Computed values

At the PBE level, Zr2NiZnGe2 (Immm) (-0.8% biaxial strain in the (010) plane) shows a density of states within about 0.2 eV of the Fermi level of 0.419 states/eV per atom, an energy relative to the unstrained cell of 1.764 meV/atom and a mean in-plane stress, positive in tension of -1.977 GPa.
At the PBEsol level, alpha-Fe shows a density of states within about 0.2 eV of the Fermi level of 0.950 states/eV per atom, a mean Fermi velocity of 4.122 10⁵ m/s, a spin polarisation near the Fermi level of 45.84 %, a largest spin moment on one atom of 2.130 μB, a Drude plasma energy (mean over directions) of 6.981 eV and a resistivity times mean free path, ρλ (mean over directions) of 5.156 10⁻¹⁶ Ω m². Experiment gives it an ordered moment of 2.175 μB (α, for Fe, 300 K, spin moment) and a plasma energy of 4.1 eV.
According to PBE, CuS (F-43m) has a density of states within about 0.2 eV of the Fermi level of 0.848 states/eV per atom and a mean Fermi velocity of 4.779 10⁵ m/s.
According to PBE+D3(BJ), IrTe2 (P-3m1) (+1.5% uniaxial deformation along [11-20]) has a density of states within about 0.2 eV of the Fermi level of 0.569 states/eV per atom, a mean Fermi velocity of 5.996 10⁵ m/s, an energy relative to the unstrained cell of 1.359 meV/atom and a uniaxial stress, positive in tension of 1.230 GPa.